orthorhombic Cd2Zn2S3Se (Pmm2, orthorhombic)
functional: SCAN
theoretical widest DOS gap near the Fermi level EF: 1.729 eV
theoretical energy gap between occupied and unoccupied states: 1.729 eV

monoclinic Ge9Si (Cm, monoclinic), neutral Ge vacancy (V_{Ge}) (site 2 of 9), Si-rich limit, 30-atom supercell
functional: SevenNet-l3i5 (machine-learned potential)
E_f: 1.56 eV